Computed values

CuSrSb in P6₃/mmc, hexagonal, substitutional Ge impurity at the Sb site (Ge(Sb)), 1/8 substitution by r2SCAN (remark: doubtful) -> substitutional energy 0.99 eV